PBEsol run on diffusion of the O self-interstitial along the Σ13 (510)[001] symmetric tilt grain boundary in rock-salt MgO, Q = 0 (remark: the same calculation in r2SCAN missed its lab check; not relaxed in its magnetic state) finished: defect formation energy at the boundary minus that of the same defect in bulk MgO = -2.03 eV